{"formula": "Pd₃Cu₂Ge", "sg": "Cmmm, orthorhombic", "xc": "SOGGA", "electronic density of states near the Fermi level (within about 0.2 eV) [states/eV per atom]": 0.265}
{"formula": "WTlOBr4", "sg": "C2/m", "case": "-0.8% biaxial strain in the (100) plane", "xc": "DFT-LDA", "electronic density of states near the Fermi level (within about 0.2 eV) [states/eV per atom]": 0.848}
{"formula": "Ni₂Ga₂Al", "sg": "P-3m1, trigonal", "case": "+1% (0001) biaxial strain, out-of-plane dimension fixed", "xc": "HSE", "electronic density of states near the Fermi level (within about 0.2 eV) [states/eV per atom]": 0.219, "strain energy per atom [meV atom⁻¹]": 2.823, "mean in-plane normal stress in the tension-positive convention [GPa]": 3.143}
{"formula": "TiAg₂", "sg": "P4/nmm, tetragonal", "xc": "PBEsol+SOC", "remark": "doubtful", "electronic density of states near the Fermi level (within about 0.2 eV) [states/eV per atom]": 0.494}
{"formula": "HfNiRhIn", "sg": "F-43m, cubic", "case": "fixed HfRuRhIn cell", "xc": "rSCAN", "electronic density of states near the Fermi level (within about 0.2 eV) [states/eV per atom]": 0.649, "average Fermi velocity [10⁵ m/s]": 4.403, "maximum spin magnetic moment on a single atom [Bohr magnetons]": 0.000}
{"formula": "Zr₄CN", "sg": "Cmmm, orthorhombic", "case": "-2% (010) biaxial strain", "xc": "TM", "electronic density of states near the Fermi level (within about 0.2 eV) [states/eV per atom]": 0.605, "mean in-plane normal stress in the tension-positive convention [GPa]": -8.066}
{"formula": "Sc₂Zr₂Cu", "sg": "I4/mmm, tetragonal", "xc": "revTPSS", "electronic density of states near the Fermi level (within about 0.2 eV) [states/eV per atom]": 1.349}
{"formula": "YZrLi₂", "sg": "Fm-3m, cubic", "case": "fixed YZrZn₂ cell", "xc": "TM", "electronic density of states near the Fermi level (within about 0.2 eV) [states/eV per atom]": 1.270}
{"formula": "Ta2Nb2CN", "sg": "Imm2", "xc": "r²SCAN", "electronic density of states near the Fermi level (within about 0.2 eV) [states/eV per atom]": 0.740, "free-carrier plasma energy averaged over all directions [eV]": 3.446, "product of resistivity and electron mean free path, averaged over directions [10⁻¹⁶ Ω m²]": 12.63}
{"formula": "YCoSi", "sg": "P4/nmm, tetragonal", "xc": "SOGGA", "electronic density of states near the Fermi level (within about 0.2 eV) [states/eV per atom]": 0.946, "degree of spin polarisation around EF [%]": 7.62, "maximum spin magnetic moment on a single atom [Bohr magnetons]": 0.048}
{"formula": "Ga₄AlN₂As₃", "sg": "R3m, rhombohedral", "xc": "GGA-PBEsol", "electronic density of states near the Fermi level (within about 0.2 eV) [states/eV per atom]": 0.101, "GH [GPa]": 42.83, "Hill Young's modulus EH [GPa]": 111.0, "elastic stiffness c11 [GPa]": 143.8, "elastic stiffness c12 [GPa]": 64.83, "elastic stiffness c13 [GPa]": 50.79}
{"formula": "V₃IrRh₂", "sg": "C2/m, monoclinic", "xc": "OFR2", "electronic density of states near the Fermi level (within about 0.2 eV) [states/eV per atom]": 1.069}
{"formula": "NiAs-type niobium(II) sulfide", "sg": "P6₃/mmc, hexagonal", "case": "+3% (10-10) biaxial strain, out-of-plane dimension fixed", "xc": "DFT-LDA", "electronic density of states near the Fermi level (within about 0.2 eV) [states/eV per atom]": 0.713, "average Fermi velocity [10⁵ m/s]": 4.886, "strain energy per atom [meV atom⁻¹]": 37.77, "mean in-plane normal stress in the tension-positive convention [GPa]": 12.61}
{"formula": "LaFeGe3", "sg": "I4mm", "case": "-0.75% biaxial strain in the (001) plane", "xc": "HSE", "electronic density of states near the Fermi level (within about 0.2 eV) [states/eV per atom]": 0.322, "strain energy per atom [meV atom⁻¹]": 1.336, "mean in-plane normal stress in the tension-positive convention [GPa]": -1.566}
{"formula": "Ta₂Pd", "sg": "P4/nmm, tetragonal", "xc": "rMS-RPBEl", "electronic density of states near the Fermi level (within about 0.2 eV) [states/eV per atom]": 0.808}
{"formula": "ScZr₄TiSi₄", "sg": "P4/m, tetragonal", "xc": "WC", "electronic density of states near the Fermi level (within about 0.2 eV) [states/eV per atom]": 0.986}
{"formula": "Cu₃In", "sg": "I4/mmm, tetragonal", "xc": "r²SCAN", "electronic density of states near the Fermi level (within about 0.2 eV) [states/eV per atom]": 0.267, "average Fermi velocity [10⁵ m/s]": 12.71, "free-carrier plasma energy averaged over all directions [eV]": 9.176, "intraband plasma energy for polarisation parallel to the basal plane [eV]": 9.174, "c-axis Drude plasma frequency [eV]": 9.181, "product of resistivity and electron mean free path, averaged over directions [10⁻¹⁶ Ω m²]": 7.559}
{"formula": "CSi3", "sg": "P-6m2", "case": "+2.25% biaxial strain in the (0001) plane", "xc": "GFN1-xTB (tight binding)", "electronic density of states near the Fermi level (within about 0.2 eV) [states/eV per atom]": 0.055, "strain energy per atom [meV atom⁻¹]": 10.70, "mean in-plane normal stress in the tension-positive convention [GPa]": 4.689}
{"formula": "dimolybdenum nitride", "sg": "P-31m, trigonal", "case": "fixed Nb₂N cell", "xc": "HSE", "electronic density of states near the Fermi level (within about 0.2 eV) [states/eV per atom]": 0.533}
{"formula": "ordered Mg₀.₆Zn₀.₄", "sg": "P-3m1, trigonal", "xc": "HSEsol+SOC", "electronic density of states near the Fermi level (within about 0.2 eV) [states/eV per atom]": 0.198}
{"formula": "In₄BP₅", "sg": "R3m, rhombohedral", "xc": "GGA-PBEsol", "electronic density of states near the Fermi level (within about 0.2 eV) [states/eV per atom]": 0.035, "GH [GPa]": 25.18, "Hill Young's modulus EH [GPa]": 67.73, "elastic stiffness c11 [GPa]": 95.35, "elastic stiffness c12 [GPa]": 64.38, "elastic stiffness c13 [GPa]": 45.56}
{"formula": "TaV₃N₄", "sg": "Cmm2, orthorhombic", "xc": "r2SCAN+D3(BJ)", "electronic density of states near the Fermi level (within about 0.2 eV) [states/eV per atom]": 0.090}
{"formula": "ScZrNi2", "sg": "P4/mmm", "xc": "GGA-PBEsol", "electronic density of states near the Fermi level (within about 0.2 eV) [states/eV per atom]": 0.964, "average Fermi velocity [10⁵ m/s]": 3.849, "GH [GPa]": 43.48, "Hill Young's modulus EH [GPa]": 116.7, "elastic stiffness c11 [GPa]": 172.7, "elastic stiffness c12 [GPa]": 90.94}
{"formula": "Sr2PdPt", "sg": "R3m", "xc": "HSE12", "electronic density of states near the Fermi level (within about 0.2 eV) [states/eV per atom]": 0.549, "average Fermi velocity [10⁵ m/s]": 3.090, "GH [GPa]": 8.64, "Hill Young's modulus EH [GPa]": 23.22, "elastic stiffness c11 [GPa]": 63.04, "elastic stiffness c12 [GPa]": 40.23}